DFT results

At the r2SCAN level, rhombohedral WO₃ (R3, rhombohedral) shows a density of 5.67 g/cm³, an energy above competing phases of 30 meV/atom and a cohesive energy of 6.41 eV/atom. Experimentally, WO3 (P21/c) has a density of 7.16 g/cm³ (specific gravity) and a cohesive energy of 6.3217 eV per atom (enthalpy of atomisation at 298.15 K).
According to LDA, monoclinic GaMgCa₂N₃ (Cm, monoclinic) has a magnetic moment of 0.0 μB per atom.
At the r2SCAN level, K3V3O6(AsO4)2 (P31m) shows a density of 3.25 g/cm³, an energy above competing phases of -17 meV/atom and a cohesive energy of 4.98 eV/atom.
According to r²SCAN+rVV10, calibrated, EuSnBr4 (R-3m) has an isomer shift of ¹¹⁹Sn of 4.26 mm/s.